Computed values

According to HSE06 ΔSCF on r2SCAN+rVV10 geometries, a C atom (in C7H10HfN; bonded to 3 H and N) of the adsorbed product of the step O-Hf(C5H5)(NMe2)2* → O-Hf(C5H5)(NMeCH2)* + HNMe2 (earlier: HfCp(NMe2)3 binds at O-H and loses NMe2 as HNMe2) on α-cristobalite SiO₂ (101) with silanol number αOH = 4.9 nm⁻² (single silanols) (coverage 0.61 per nm²) (remark: not checked against measurements; the product may have lower forms) has a core-level C 1s binding-energy shift (relative to C bonded to 3 H and N in gaseous HfCp(NMe2)3) of -0.34 eV.